DFT results

tetragonal Ni<sub>12</sub>In<sub>2</sub>AlGa in I4/mmm by PBEsol+DMFT → largest lasting moment of a d shell in the paramagnet 0.202 μB, largest instantaneous moment of a d shell 1.017 μB, mass enhancement of the quasiparticles 1.774
Y5Ti3N8 in R-3m, C2/m order with 50% unlike pairs by PBEsol+DMFT → largest lasting moment of a d shell in the paramagnet 0.088 μB, largest instantaneous moment of a d shell 1.360 μB, mass enhancement of the quasiparticles 1.124
Ga4NbO8 in C2/m by PBEsol+DMFT → largest lasting moment of a d shell in the paramagnet 0.221 μB, largest instantaneous moment of a d shell 1.431 μB, mass enhancement of the quasiparticles 1.197
triclinic Fe<sub>3</sub>As<sub>2</sub>O<sub>8</sub> in P-1, +2% biaxial strain in (001), no Poisson relaxation by PBEsol+DMFT → largest lasting moment of a d shell in the paramagnet 3.878 μB, largest instantaneous moment of a d shell 3.895 μB
YPd4Cu2Ga in R-3m by PBEsol+DMFT → largest lasting moment of a d shell in the paramagnet 0.011 μB, largest instantaneous moment of a d shell 0.674 μB, mass enhancement of the quasiparticles 1.007
triclinic PdO<sub>2</sub>F<sub>5</sub> in P1, ε = +2.4% along [001], all other strain components zero by PBEsol+DMFT → largest lasting moment of a d shell in the paramagnet 0.030 μB, largest instantaneous moment of a d shell 1.021 μB, mass enhancement of the quasiparticles 1.003
tetragonal CrPt<sub>7</sub> in I4/mmm by PBEsol+DMFT → largest lasting moment of a d shell in the paramagnet 3.354 μB, largest instantaneous moment of a d shell 3.632 μB
cubic Co<sub>3</sub>Ge in Fm-3m by PBEsol+DMFT → largest lasting moment of a d shell in the paramagnet 1.752 μB, largest instantaneous moment of a d shell 1.919 μB, mass enhancement of the quasiparticles 2.772
Mn2Fe2PtNi3 in I4mm by PBEsol+DMFT → largest lasting moment of a d shell in the paramagnet 2.896 μB, largest instantaneous moment of a d shell 3.233 μB
trigonal TiNb<sub>3</sub>S<sub>4</sub>Se<sub>4</sub> in P3m1, external pressure of 6 GPa by PBEsol+DMFT → largest lasting moment of a d shell in the paramagnet 0.248 μB, largest instantaneous moment of a d shell 1.699 μB, mass enhancement of the quasiparticles 1.151
monoclinic Ba<sub>4</sub>NiP in P2/m, with the lattice vectors of Ba<sub>4</sub>PtP by PBEsol+DMFT → largest lasting moment of a d shell in the paramagnet 0.017 μB, largest instantaneous moment of a d shell 0.771 μB, mass enhancement of the quasiparticles 1.006
tetragonal Rh<sub>4</sub>CuZnGa<sub>2</sub> in P4/mmm, P4/mmm-type order, 100% pairs of dissimilar atoms by PBEsol+DMFT → largest lasting moment of a d shell in the paramagnet 0.070 μB, largest instantaneous moment of a d shell 1.153 μB, mass enhancement of the quasiparticles 1.144
orthorhombic NbPd<sub>2</sub> in Immm, ε = +3% along [100], all other strain components zero by PBEsol+DMFT → largest lasting moment of a d shell in the paramagnet 0.147 μB, largest instantaneous moment of a d shell 1.777 μB, mass enhancement of the quasiparticles 1.131
orthorhombic SrPdS<sub>2</sub>O in Cmcm by PBEsol+DMFT → largest lasting moment of a d shell in the paramagnet 0.157 μB, largest instantaneous moment of a d shell 0.959 μB, mass enhancement of the quasiparticles 1.131
tetragonal MnNi<sub>6</sub>Cd in P4/mmm by PBEsol+DMFT → largest lasting moment of a d shell in the paramagnet 3.321 μB, largest instantaneous moment of a d shell 3.534 μB
tetragonal Co<sub>3</sub>Ni<sub>5</sub> in I-4m2, with the lattice vectors of Rh<sub>3</sub>Ni<sub>5</sub> by PBEsol+DMFT → largest lasting moment of a d shell in the paramagnet 1.523 μB, largest instantaneous moment of a d shell 1.848 μB, mass enhancement of the quasiparticles 3.913
tetragonal FePb<sub>4</sub> in P4/mcc, with the lattice vectors of FeSn<sub>4</sub> by PBEsol+DMFT → largest lasting moment of a d shell in the paramagnet 0.650 μB, largest instantaneous moment of a d shell 1.851 μB, mass enhancement of the quasiparticles 1.513
cubic MnTiF<sub>6</sub> in Fm-3m, (111) biaxial strain, ε = -0.5% by PBEsol+DMFT → largest lasting moment of a d shell in the paramagnet 4.892 μB, largest instantaneous moment of a d shell 4.903 μB
tetragonal Sc<sub>4</sub>RuCo in P4/mmm, (001) biaxial strain, ε = +0.5% by PBEsol+DMFT → largest lasting moment of a d shell in the paramagnet 0.450 μB, largest instantaneous moment of a d shell 1.454 μB, mass enhancement of the quasiparticles 1.352
Sc4FeAl3 in P4/mmm, +0.8% biaxial strain in the (001) plane by PBEsol+DMFT → largest lasting moment of a d shell in the paramagnet 0.237 μB, largest instantaneous moment of a d shell 1.696 μB, mass enhancement of the quasiparticles 1.083
tetragonal RuSi<sub>2</sub> in P4/mmm by PBEsol+DMFT → largest lasting moment of a d shell in the paramagnet 0.058 μB, largest instantaneous moment of a d shell 1.395 μB, mass enhancement of the quasiparticles 1.080
rhombohedral Al<sub>2</sub>HfVN<sub>4</sub> in R3m, with the lattice vectors of Cr<sub>2</sub>HfVN<sub>4</sub> by PBEsol+DMFT → largest lasting moment of a d shell in the paramagnet 0.551 μB, largest instantaneous moment of a d shell 1.838 μB, mass enhancement of the quasiparticles 1.636
cubic Mn<sub>23</sub>Si<sub>6</sub> in Fm-3m, external pressure of 1.5 GPa by PBEsol+DMFT → largest lasting moment of a d shell in the paramagnet 3.567 μB, largest instantaneous moment of a d shell 3.733 μB
Sc2Rh4TlAl in P4/mmm by PBEsol+DMFT → largest lasting moment of a d shell in the paramagnet 0.028 μB, largest instantaneous moment of a d shell 1.164 μB, mass enhancement of the quasiparticles 1.061